DFT results

TiSCl [#1]
functional: r2SCAN+U+rVV10
volume: 21.6 Å³ per atom